Compound; Space group; System; Method; Remark; Energy of formation [eV]
Nb7Ru; I4/mmm; neutral Ru vacancy, 32-atom cell, Nb-rich; r²SCAN+D3(BJ)+SOC; doubtful: it includes the strain energy of another functional's geometry; 3.4
Zr2NbAu; P4/mmm, #123; Vac_Nb^0 defect, 32-atom cell, from the pure elements; HSE06; doubtful: it includes the strain energy of another functional's geometry; 1.8